Simulation summary

compound & space group & system & method & remark & net magnetic moment [μB per atom] & measured \\
\hline
B35 FeGe & - & - & DFT-PBE & - & 0.7 & FeGe (B20, P213): saturation moment per atom 0.5 μB (bulk, field-saturated helimagnet) \\
Ba$_3$Mn$_2$O$_6$ (barium manganese oxide) & R-3c, #167 & - & DFT (r2SCAN) & - & 0.2 & - \\
CoNiCu2 & Cmmm & - & DFT-PBE & - & 0.5 & - \\
TiSi$_2$ (titanium silicide) & Fm-3m, #225 & - & DFT-PBE & doubtful & 0.0 & - \\
GeFe$_2$O$_4$ & I-42m, #121 & - & AM05 & not the ground state; doubtful: it relaxed to a cell whose proportions differ from the given one's by over 8% & 1.1 & - \\
Co$_6$AsP & C2, #5 & -1.5% (010) biaxial strain, out-of-plane dimension fixed & DFT-PBEsol & - & 0.7 & - \\
BiFeO$_3$ (bismuth iron oxide) & R3c, #161 & (0001) plane strained biaxially by +0.5% & LDA+U & not the ground state & 1.0 & BiFeO3 (perovskite): saturation moment per atom 0.01 μB (in a saturating field, 5 K, weak ferromagnetism of canted antiferromagnet, epitaxial film, SQUID magnetometry) \\
Mn$_2$P (manganese phosphide) & P-62m, #189 & FM ordering & DFT (LDA) & - & 1.1 & - \\
MnI$_2$ (manganese iodide) & C2/m, #12 & - & DFT-PBEsol & - & 0.0 & - \\
GdNi$_9$Ge$_4$ (gadolinium nickel germanide) & I4/mcm, #140 & - & PBE+U & - & 0.5 & - \\
Fe2CrSi2O8 & P-1 & - & DFT (r2SCAN) & - & 0.0 & - \\
rutile VO$_2$ & P4$_2$/mnm, #136 & +2% [001] uniaxial strain, lateral dimensions fixed & DFT (LDA) & - & 0.3 & - \\